r2SCAN gives Be segregant at the N-terminated Cu(111)/TiN(111) coincidence interface (most stable site, one solute atom per 0.66 nm², matched at 4:3 surface cells, rotated by 30°, TiN strained by -2.4% and -2.4%) (remark: an idealized interface, with no sites tried inside the TiN) a closest Be-N separation at the solute atom of 1.69 Å, a closest Be-Cu separation at the solute atom of 2.32 Å, a Bader charge of the Be solute of 1.68 e and a V_Vor(Be solute) of 9.4 Å³.